Formula  Space group  Theory  Result
Cs3Hg2SnBi  P2_1/m  DFT-HSE06  calculated smallest valence-to-conduction band separation at the same k-point 0.91 eV; calculated band gap in the presence of spin-orbit coupling 0.90 eV
Li9Ca2AlNF13  I4/mmm  DFT-HSE06  calculated smallest valence-to-conduction band separation at the same k-point 3.83 eV
CuFeSc2O5  P-6m2  r²SCANh  calculated smallest valence-to-conduction band separation at the same k-point 1.67 eV; density ρ 4.48 g/cm³; energy above the convex hull of competing phases 19 meV/atom
Cs3GeTeS3  C2/m  DFT-HSE06  calculated smallest valence-to-conduction band separation at the same k-point 1.77 eV; calculated band gap in the presence of spin-orbit coupling 1.36 eV
ZnNi3O4  P-3m1  r²SCAN+U  calculated smallest valence-to-conduction band separation at the same k-point 1.78 eV
MnRhO2(SeO3)  Pna21  r²SCAN+U+rVV10  calculated smallest valence-to-conduction band separation at the same k-point 0.27 eV
KTiO2  P41212  DFT-HSE06  calculated smallest valence-to-conduction band separation at the same k-point 1.64 eV
Li2Se  Pnma  DFT-HSE06  calculated smallest valence-to-conduction band separation at the same k-point 4.09 eV; calculated band gap in the presence of spin-orbit coupling 4.00 eV